Computed values

MgO (space group Fm-3m), Li on Mg's site next to Li on Mg's site, charge -1, spin 1/2, about C2v symmetry, nucleus: Mg with 6 O at 2.04 to 2.13 Å, 2.1 Å from the atom with the most spin, mean of 2 alike
functional: PBEsol on HSE06 geometries
remark: HSE06, which gave the structure, may spread the hole too far; the isotropic part lacks core polarization
isotropic ²⁵Mg hyperfine coupling a: 2.12 MHz
axial ²⁵Mg hyperfine coupling b (A∥ = a + 2b): -0.34 MHz